Sr2Cu3O5 (space group Cmmm), Sr migration by the vacancy mechanism, charge: 2, path: the easiest | r2SCAN on a learned potential's paths | diffusion barrier 2.55 eV
LiNb3O8 (space group Cmcm), Li on Nb's site, site 4c at 0 0.26 0.25 | HSE06 | E(0/-) - E_VBM 2.42 eV | E_CBM - E(0/-) 1.73 eV
La2CoMnO6 (space group R-3), (10-14) surface, ending in O over O and La2CoMnO2 | r2SCAN+U | surface energy 1.27 J/m2
orthorhombic ScVO₄ (scandium vanadium oxide) (space group Cmcm, #63), Sc-on-vanadium antisite | r2SCAN with HSE06 band edges | number of unpaired electrons per defect of charge +4 0.00 | number of unpaired electrons per defect of charge +3 1 | number of unpaired electrons per defect of charge +2 0.00 | number of unpaired electrons per defect of charge +1 1 | number of unpaired electrons per defect of charge 0 0.00 | number of unpaired electrons per defect of charge -2 0.00
monoclinic PrHo₃S₆ (praseodymium holmium sulfide) (space group P2₁/m, #11), N at the S position, 2e Wyckoff site, (x, y, z) = (0.39, 0.25, 0.56) | r2SCAN with HSE06 band edges (remark: further charges may be stable) | number of unpaired electrons per defect of charge 0 1 | number of unpaired electrons per defect of charge -1 0.00
tetragonal Ba₂Ag₂CoO₂Se₂ (space group I4/mmm, #139), (103) facet, BaAg-terminated, with OSe₂ beneath, from the bulk band edges | r2SCAN | EA 2.50 eV
tetragonal SrTiO₃ (space group I4/mcm, #140), Ce at the Sr position | HSE06 (remark: further charges may be stable; By its imaginary polar vibration the perfect crystal would distort at 0 K, and these numbers are for the undistorted form) | E(2+/+) - E_VBM 1.37 eV | E_CBM - E(2+/+) 2.02 eV
orthorhombic MgVO₃ (magnesium vanadium oxide) (space group Cmcm, #63), (111) facet, O-terminated, with O and MgV beneath | r2SCAN | μ_loc (topmost V atoms) 0.65 μ_B